Crystal; Space group; System; Functional; Remark; Result
La3Y2Ta2O12; Cm; -; WC; doubtful: a missing or small moment may come from starting with too little spin, or none; average DOS within approximately ±0.4 eV of the Fermi level 0.105 states/eV per atom
Pt2PdSn; P4/mmm; -; DFT-HSE06; -; average DOS within approximately ±0.4 eV of the Fermi level 0.201 states/eV per atom
La6InAgZn4; I4/mmm; +2.4% uniaxial strain along [001]; r2SCAN+SOC; -; "average DOS within approximately ±0.4 eV of the Fermi level 0.922 states/eV per atom; strain energy Es 1.718 meV/atom; uniaxial stress σ (positive in tension) 0.814 GPa"
BaCaMo4O8; Amm2; +1.2% uniaxial strain along [001]; DFT-HSE06; -; "average DOS within approximately ±0.4 eV of the Fermi level 0.185 states/eV per atom; strain energy Es 1.474 meV/atom; uniaxial stress σ (positive in tension) 3.417 GPa"
NbS; P-6m2; -; SCAN; -; average DOS within approximately ±0.4 eV of the Fermi level 0.579 states/eV per atom
SrAuBi; F-43m; -; DFT (LDA); -; average DOS within approximately ±0.4 eV of the Fermi level 0.144 states/eV per atom
In2Al5As4Bi3; R3m; on the lattice of In2Al5As4Sb3; SCAN+rVV10; -; average DOS within approximately ±0.4 eV of the Fermi level 0.083 states/eV per atom
Co2RhNi3Mg6; Immm; +1% biaxial strain in the (001) plane; DFT-r2SCAN; -; "average DOS within approximately ±0.4 eV of the Fermi level 0.647 states/eV per atom; strain energy Es 1.894 meV/atom; average in-plane stress (tensile positive) 2.115 GPa"
Y6Ge2TeSe3; C2; -; DFT (LDA); -; average DOS within approximately ±0.4 eV of the Fermi level 0.321 states/eV per atom
In2Ge2Te7; Fd-3m; -; vdW-DF2; -; average DOS within approximately ±0.4 eV of the Fermi level 1.178 states/eV per atom
Ta2CrMn2Co; C2/m; -; WC; -; average DOS within approximately ±0.4 eV of the Fermi level 1.258 states/eV per atom
Ca3Mg2Al; P4/mmm; -; DFT-HSE06; -; average DOS within approximately ±0.4 eV of the Fermi level 0.568 states/eV per atom